Computed values

transition-state theory on HSE06-D3(BJ)//r2SCAN+rVV10 with a ωB97M-V cluster correction predicts that the reaction Si2Cl6(g) → SiCl3* + SiCl3* (dissociative adsorption) at the two atoms of one dimer (bare Ge and bare Ge) on otherwise H-passivated Ge(001)-2×1 surface (cell cross-section 2.56 nm² parallel to the surface) (remark: r2SCAN+rVV10 missed its lab check on barriers; a higher saddle may lie on the way; a lower path may exist; other bonds change too) has a common logarithm of the barrier-crossing frequency per free site, in s⁻¹, from the gas at 1 Torr and 300 °C of -3.0, a common logarithm of the barrier-crossing frequency per free site, in s⁻¹, from the gas at 1 Torr and 400 °C of -2.5 and a common logarithm of the barrier-crossing frequency per free site, in s⁻¹, from the gas at 1 Torr and 500 °C of -2.1. transition-state theory on r2SCAN+rVV10 gives the etch step (*Si)(*SiH)2Si• + CH3F(g) → (*Si)(*SiH)2SiF + CH3(g) (the dangling bond taking F from CH3F) on H-terminated Si(110) (one H per surface Si atom) (computational cell spanning 1.25 nm² in the surface plane) (remark: this method missed its lab check on barriers; semilocal DFT tends to lower or remove radicals' barriers) a log10 of the elementary-step rate per free surface site in s⁻¹ from the gas at p = 1 Torr and T = 25 °C of -5.8, a log10 of the elementary-step rate per free surface site in s⁻¹ from the gas at p = 1 Torr and T = 250 °C of -1.5, a log10 of the elementary-step rate per free surface site in s⁻¹ from the gas at p = 1 Torr and T = 600 °C of 1.0, a decadic logarithm of the barrier-crossing rate constant in s⁻¹ from the adsorbed state at 25 °C of 1.1 and a decadic logarithm of the barrier-crossing rate constant in s⁻¹ from the adsorbed state at 250 °C of 6.1. transition-state theory on HSE06-D3(BJ)//r2SCAN+rVV10 predicts that the reaction O-Mn(iPr-amd)* + N2H4 → O-Mn(NHNH2)* + HiPr-amd (co-reactant's ligand exchange; following O-H* + Mn(iPr-amd)2 → O-Mn(iPr-amd)* + HiPr-amd; the grafted Mn is bonded to one O and one OH of the surface; iPr-amd = N,N'-diisopropylacetamidinato) on OH-terminated α-cristobalite SiO₂(101), 4.9 single SiOH/nm² (cell cross-section 1.63 nm² parallel to the surface) (remark: r2SCAN+rVV10 missed its lab check on barriers; a barrierless path may exist; a lower path may exist; the products lie above the transition state) has a common logarithm of the barrier-crossing frequency per free site, in s⁻¹, from the gas at 1 Torr and 200 °C of 4.9, a common logarithm of the barrier-crossing frequency per free site, in s⁻¹, from the gas at 1 Torr and 300 °C of 4.2, a common logarithm of the barrier-crossing frequency per free site, in s⁻¹, from the gas at 1 Torr and 400 °C of 3.7, a log k (base 10, s⁻¹) referenced to the adsorbed state, T = 100 °C of 3.8, a log k (base 10, s⁻¹) referenced to the adsorbed state, T = 200 °C of 5.7 and a log k (base 10, s⁻¹) referenced to the adsorbed state, T = 300 °C of 6.9. transition-state theory on ωB97M-V//r2SCAN+rVV10 gives the etch step H(g) → H (on its neighbour C), with the surface's C-C parted (the first reaction of H• near the C-C back bond of (*C)2(*CH)CH) on diamond(100)-(2×1):H, one H on each dimer atom (simulation cell with a 1.01 nm² cross-section parallel to the surface) (remark: r2SCAN+rVV10 missed its lab check on barriers; another bond may react more easily; semilocal DFT tends to lower or remove radicals' barriers) a log10 of the gas-surface reaction rate per open site in s⁻¹ at 1 Torr and 25 °C, gas phase as the initial state of -26.4, a log10 of the gas-surface reaction rate per open site in s⁻¹ at 1 Torr and 250 °C, gas phase as the initial state of -13.1 and a log10 of the gas-surface reaction rate per open site in s⁻¹ at 1 Torr and 600 °C, gas phase as the initial state of -6.0. transition-state theory on r2SCAN+rVV10 gives the reaction SiH2(g) + CH3* → CH2(SiH3)* (insertion in a surface bond) at a surface Si atom on 4H-SiC(112̄0) slab with the remaining surface sites capped by H atoms (an adjacent C capped with H, A_cell = 1.07 nm²) (remark: not checked against measurements) a common logarithm of the reaction rate in s⁻¹ per open site under 1 Torr of reactant gas at 1100 °C of 2.2, a common logarithm of the reaction rate in s⁻¹ per open site under 1 Torr of reactant gas at 1350 °C of 2.4, a common logarithm of the reaction rate in s⁻¹ per open site under 1 Torr of reactant gas at 1600 °C of 2.6 and a decadic logarithm of the unimolecular rate constant (s⁻¹) for reaction of the adsorbed complex at 1100 °C of 10.4. transition-state theory on r2SCAN+rVV10 gives the ligand transfer Cl* + Htfac → tfac* + HCl (tfac = trifluoroacetylacetonate), which hands tfac to a top Hf atom (originally bonded to 4 O and 3 Cl) on chlorinated monoclinic HfO₂(1̄11) surface at a Cl coverage of 9.2 nm⁻² (simulation cell with a 1.31 nm² cross-section parallel to the surface) (remark: this method missed its lab check on barriers; a higher saddle may lie on the way; a lower path may exist; includes the strain of a crowded layer) a log10 of the gas-surface reaction rate per open site in s⁻¹ at 1 Torr and 150 °C, gas phase as the initial state of -10.2, a log10 of the gas-surface reaction rate per open site in s⁻¹ at 1 Torr and 250 °C, gas phase as the initial state of -8.3, a log10 of the gas-surface reaction rate per open site in s⁻¹ at 1 Torr and 350 °C, gas phase as the initial state of -7.0, a common logarithm of the elementary-step rate constant in s⁻¹ at 150 °C, referenced to the adsorbed state of -3.6, a common logarithm of the elementary-step rate constant in s⁻¹ at 250 °C, referenced to the adsorbed state of -0.6 and a common logarithm of the elementary-step rate constant in s⁻¹ at 350 °C, referenced to the adsorbed state of 1.4. transition-state theory on rev-vdW-DF2//r2SCAN+rVV10 gives the etch step *GaF + *NH + HF(g) → *GaF-F + *NH-H (HF splitting its H-F bond over GaF and NH) on GaN(101̄0) surface passivated with one fluorine atom on every top-layer gallium and one hydrogen atom on every top-layer nitrogen (computational cell spanning 0.99 nm² in the surface plane) (remark: not checked against measurements) a log10 of the elementary-step rate per free surface site in s⁻¹ from the gas at p = 1 Torr and T = 25 °C of -17.4, a log10 of the elementary-step rate per free surface site in s⁻¹ from the gas at p = 1 Torr and T = 250 °C of -9.0, a log10 of the elementary-step rate per free surface site in s⁻¹ from the gas at p = 1 Torr and T = 600 °C of -4.4, a decadic logarithm of the barrier-crossing rate constant in s⁻¹ from the adsorbed state at 25 °C of -15.3, a decadic logarithm of the barrier-crossing rate constant in s⁻¹ from the adsorbed state at 250 °C of -3.5 and a decadic logarithm of the barrier-crossing rate constant in s⁻¹ from the adsorbed state at 600 °C of 2.7. transition-state theory on RPBE//r2SCAN+rVV10 gives the reaction SbH3(g) → SbH2* + H* (dissociative adsorption; SbH2 goes to the Ge atom and H to the Sn atom) at the two atoms of one dimer (bare Ge and bare Sn) on clean Ge(001)-(2×1) (cell cross-section 2.56 nm² parallel to the surface) (remark: r2SCAN+rVV10 missed its lab check on barriers; a barrierless path may exist; a lower path may exist) a common logarithm of the barrier-crossing frequency per free site, in s⁻¹, from the gas at 1 Torr and 300 °C of -3.0, a common logarithm of the barrier-crossing frequency per free site, in s⁻¹, from the gas at 1 Torr and 400 °C of -2.3 and a common logarithm of the barrier-crossing frequency per free site, in s⁻¹, from the gas at 1 Torr and 500 °C of -1.7. transition-state theory on RPBE//r2SCAN+rVV10 gives the reaction NH2* + H2S → SH* + NH3 (surface group's replacement) on amorphous Si3N4 with 4.3 NH2 and 4.3 NH per nm² (calculated in a cell of 1.16 square nanometers) (remark: not checked against measurements; a higher saddle may lie on the way; its edge-sharing tetrahedra may be unusually reactive; one patch of a glass that a learned potential made) a common logarithm of the reaction rate in s⁻¹ per open site under 1 Torr of reactant gas at 100 °C of -13.8, a common logarithm of the reaction rate in s⁻¹ per open site under 1 Torr of reactant gas at 200 °C of -10.5, a common logarithm of the reaction rate in s⁻¹ per open site under 1 Torr of reactant gas at 300 °C of -8.4 and a common logarithm of the reaction rate in s⁻¹ per open site under 1 Torr of reactant gas at 400 °C of -6.9. transition-state theory on rev-vdW-DF2//r2SCAN+rVV10 gives the reaction Zn(C2H5)2(g) + H* → ZnC2H5* + C2H6(g) (exchange with a surface group; the molecule's C atom bonds to the surface group's H atom, and the rest of the molecule stays on the surface) at a surface N adatom on InN(0001) 2×2 (N adatoms, H-covered) (cell cross-section 1.30 nm² parallel to the surface) (remark: not checked against measurements; a barrierless path may exist; a higher saddle may lie on the way) a common logarithm of the barrier-crossing frequency per free site, in s⁻¹, from the gas at 1 Torr and 400 °C of -2.0, a common logarithm of the barrier-crossing frequency per free site, in s⁻¹, from the gas at 1 Torr and 550 °C of -1.5, a common logarithm of the barrier-crossing frequency per free site, in s⁻¹, from the gas at 1 Torr and 700 °C of -1.1, a log10 of the rate constant in s⁻¹ from an intermediate at 400 °C of 2.0, a log10 of the rate constant in s⁻¹ from an intermediate at 550 °C of 4.0 and a log10 of the rate constant in s⁻¹ from an intermediate at 700 °C of 5.4. transition-state theory on rev-vdW-DF2//r2SCAN+rVV10 predicts that the etch step CCl4(g) → CCl3 (near the surface, with no covalent bond to it) + Cl (on 1 Al), with the surface's Al-O formed, where the CCl3 is held as a cation (CCl4 breaking its C-Cl bond) on bare amorphous Al2O3 (1.11 nm² cell) (remark: not checked against measurements; one patch of a glass that a learned potential made) has a log10 of the elementary-step rate per free surface site in s⁻¹ from the gas at p = 1 Torr and T = 250 °C of 4.3, a log10 of the elementary-step rate per free surface site in s⁻¹ from the gas at p = 1 Torr and T = 600 °C of 3.3, a decadic logarithm of the barrier-crossing rate constant in s⁻¹ from the adsorbed state at 25 °C of 8.1, a decadic logarithm of the barrier-crossing rate constant in s⁻¹ from the adsorbed state at 250 °C of 10.0 and a decadic logarithm of the barrier-crossing rate constant in s⁻¹ from the adsorbed state at 600 °C of 11.0.